First-principles data

## trigonal ordered HfS0.5Se1.5 in P3m1, -1.5% equibiaxial strain in (0001)
MACE-MPA-0+D3(BJ) (machine-learned potential) results
remark: without LO-TO splitting
highest zone-center phonon: 315 cm⁻¹